Calculated properties

monoclinic Ti11PbAl4O2 in Pm, far configuration
functional: r2SCAN meta-GGA
shortest Pb–Pb distance: 5.049 angstrom